Calculated properties

Q: What does rVV10 give for a sheet of W5S7Se3 in Cm (1 layer)?
A: The E_f is -0.68 eV per atom.